Calculated properties

Zn11Sn (space group I41/amd) / r2SCAN meta-GGA / Zn–Zn nearest-neighbor distance: 2.56 angstrom / distance between the nearest zinc and tin atoms: 3.25 angstrom
alpha-magnesium chloride (space group R-3m, No. 166) / r2SCAN+rVV10 / distance between the nearest magnesium and chlorine atoms: 2.50 angstrom